Simulation summary

clean (111) facet of bixbyite-structured In2O3, surface In atom (bonded to 5 O, and to O of the adsorbate; 1.1 Å below the adsorbate-free surface's top heavy atom) beside intact adsorbed MoO2Cl2, 0.56 nm⁻² coverage by r2SCAN ΔSCF on r2SCAN+rVV10 geometries (remark: its lab check passed, but had no case like this; at best metastable, as a reacted form is lower) -> core-level In 3d5/2 binding-energy shift (relative to the substrate's own line) 0.53 eV, initial-state part of the In 3d5/2 shift (relative to the substrate's own line) 0.47 eV, final-state (screening) part of the In 3d5/2 shift (relative to the substrate's own line) 0.06 eV
bare InP(110), surface In atom (bonded to 3 P, and to O of the adsorbate; 0.4 Å below the adsorbate-free surface's top heavy atom) beside reacted H2O2 (split into O (on P) and H2O (on In)), coverage 0.68 per nm² by r2SCAN ΔSCF on r2SCAN+rVV10 geometries (remark: its lab check passed, but had no case like this; other products may be lower) -> core-level In 3d5/2 binding-energy shift (relative to the substrate's own line) -0.02 eV, initial-state part of the In 3d5/2 shift (relative to the substrate's own line) -0.31 eV, final-state (screening) part of the In 3d5/2 shift (relative to the substrate's own line) 0.29 eV